First-principles data

1. gas-phase dissociative ionization e⁻ + BMe2(iPr) → BMe2 + iPr⁺ + 2 e⁻: PBE0-D3(BJ)//ωB97X-D3(BJ) (remark: not checked against measurements) thermochemical threshold energy at 0 K 11.26 eV
2. the gas-phase dissociative ionization e⁻ + BH2(OH) → BH2⁺ + OH + 2 e⁻: PBE0-D3(BJ)//ωB97X-D3(BJ) (remark: not checked against measurements) thermochemical threshold energy at 0 K 14.77 eV